Calculated properties

In-Zn-O in the amorphous phase (In:Zn at. ratio 2:1), O atom (bonded to 4 In; 2.60 Å from the defect) at an O vacancy (charge 0; the missing O was bonded to 3 In; nearest metals In at 1.6 Å, In at 2.0 Å, In at 2.4 Å, Zn at 3.1 Å and In at 3.5 Å)
functional: r²SCAN
remark: not checked against measurements; a learned potential made the glass; with the core hole its sign may differ
initial-state O 1s core-level shift (CLS) from the mean O binding energy in the defect-free film: 0.48 eV
initial-state contribution to the O 1s binding energy shift, referenced to the same atom with no defect present: 0.53 eV

wurtzite GaN, F–Mn defect pair (F_N–Mn_Ga), charge +2, spin 2, about Cs symmetry, nucleus: Mn with 3 N at 1.90 to 1.92 Å and 1 F at 2.29 Å, part of the defect and with the most spin
functional: r2SCAN on HSE06 geometries
remark: transition-metal guests' couplings missed their lab check; the orbital term is left out, and may be large
⁵⁵Mn Fermi contact parameter: 33.2 MHz
⁵⁵Mn dipolar HFC constant (A∥ − A_iso)/2: 19.6 MHz

α-cristobalite SiO₂(101) surface with 4.9 single silanol groups per nm², band of the O-H stretch of OH bonded to Hf (2 modes per cell) at the reacting site before the step O-Hf(NEtMe)(OH)2* + H2O → O-Hf(OH)3* + HNEtMe (earlier: Hf(NEtMe)4 binds at O-H and loses NEtMe as HNEtMe, then H2O replaces the grafted group's NEtMe with OH, releasing HNEtMe (twice)), A_cell = 1.6 nm²
functional: r2SCAN+rVV10
remark: not checked against measurements
absolute IR intensity A per cell (E-field perpendicular to the surface): 14 km/mol

fluorine incorporated in place of oxygen in an amorphous Ga-Zn-O network (Ga-to-Zn ratio of 1 to 1), q = +1, fluoride, d(F–Zn) = 1.98 Å, 2.02 Å, 2.07 Å
functional: r²SCAN
remark: a learned potential made the glass
maximum harmonic wavenumber ν̃_max of the defect atoms, host held fixed: 414 1/cm
Bader charge of that F: -0.79 e

loss of one H atom from adsorbed N₂H₄ to the Mo(321) surface, leaving NH₂NH* and H*, at a chlorine precoverage of 7.2 atoms per nm², lateral cell area: 1.11 nm²
functional: r2SCAN+rVV10//rev-vdW-DF2
remark: the same calculation in rev-vdW-DF2 missed its lab check on clean surfaces' barriers
activation energy from the adsorbed reactant: 0.63 eV
reverse barrier referenced to the products adsorbed separately: 1.27 eV
transition-state energy relative to that on the clean surface, both referenced to the gas phase: 0.10 eV

B substituting for Ta in amorphous TaB₂, sample mean, one value per site
functional: RPBE on r2SCAN geometries
remark: not checked against measurements; a learned potential made the glass; sites were chosen for an easy hop of the host's atom
E_m into a neighbouring V_Ta: 0.85 eV

zinc-blende ZnS(110), with one H2S for each top Zn, a third of them split into SH and H, Cl atom (in Cl4Hf; bonded to Hf; Cl-Hf 2.34 Å; one of 2 alike) of reacted HfCl4 (turned into Cl4H2HfS (with H2S from the slab, on S and Zn)), coverage 0.82 per nm²
functional: HSE06 ΔSCF on r2SCAN+rVV10 geometries
remark: its lab check passed, but had no case like this; the surface is metastable, as it has a lower form; other products may be lower
E_B(Cl 2p3/2) (adsorbate-free surface E_vac = 0, calibrated to one experimental line): 203.61 eV

o-Hf₀.₅Zr₀.₅O₂ (Pca2_1) anion-codoped with N (1.56% of the anion sites) and F (1.56% of the anion sites), zero stress, one Hf₁₆Zr₁₆O₆₂NF SQS supercell, coherent switching, oxygen moving across the cation planes, Pbcm pathway
functional: r2SCAN+rVV10
remark: this method missed its lab check; real films switch at far lower fields
homogeneous-switching coercive field from the path's steepest slope, forward: 16.2 MV/cm
backward-switching intrinsic E_c, from the steepest gradient of the energy–polarization path: 16.3 MV/cm